Calculated properties

Neutral antisite aluminum on the germanium sublattice (site 1 of 2) in La2AuAl6Ge4 in R-3m, #166 (52-atom simulation cell, with respect to the elemental phases) was studied in PBEsol, where its formation energy E_f equals 1.05 eV.
Within r2SCAN+SOC, neutral antisite yttrium on the lanthanum sublattice (next to 8 La and 4 Y) in MgLa2Y in P4mm, #99 (32-atom simulation cell, with respect to the elemental phases) (remark: doubtful: it includes the strain energy of another functional's geometry) is found to have a formation energy E_f of 0.07 eV.
Within HSE06, neutral antisite silicon on the selenium sublattice (site 2 of 2) in Y4SiSe3 in I4/mmm, #139 (32-atom simulation cell, with respect to the elemental phases) (remark: doubtful: it includes the strain energy of another functional's geometry) is found to have a formation energy E_f of 1.83 eV.
A neutral strontium vacancy in Sr3MgY3S8 in R-3m, #166 (30-atom simulation cell, with respect to the elemental phases) was studied in r²SCAN, where its formation energy E_f equals 2.40 eV.